Q: What does PBEsol give for CuNbO₃ [R-3]?
A: The lattice parameter a is 5.228 angstrom, the c-axis lattice parameter is 14.10 angstrom, the mass density is 6.105 g/cm³ and the mean nearest-neighbour distance is 1.949 angstrom.

Q: What does GFN1-xTB (tight binding) give for B₃N₂As [R32] (remark: doubtful: it relaxed to a cell whose proportions differ from the given one's by over 8%)?
A: The lowest q = 0 optical phonon frequency ν_opt (minus sign if imaginary) is 31.43 cm^-1.

Q: What does HSE06 give for Pb₃In₂O₅Se [P4/mmm] (on the lattice of Ba3In2O5Se)?
A: The theoretical lowest direct band-gap energy E_dir is 0.949 eV.

Task: estimate the PBEsol result for Sn2Cr3Te8 [C2/m].
Answer: density of states N(E) averaged over approximately EF ± 0.4 eV 0.457 states/eV per atom, degree of spin polarisation around EF 24.70 % and maximum local spin moment 2.694 Bohr magnetons

Q: What does HSE06 give for tetragonal beta-Bi₂O₃?
A: The theoretical band-gap energy is 2.6 eV.
Measurements on it find a band gap of 2.58 eV (β, indirect).

Task: estimate the MACE-MPA-0+D3(BJ) (machine-learned potential) result for Ga2TeS [P-6m2] (P3m1 order with 0% unlike pairs).
Answer: E_form -0.5 eV atom⁻¹

Task: estimate the LDA result for Ga₂AlAs₃ [I-4m2] (+2.4% biaxial strain in the (001) plane).
Answer: mean atomic volume 23 Å³/atom

Task: estimate the r²SCAN result for ZnAl4As4Se [R3m].
Answer: CBM effective mass 0.34 mₑ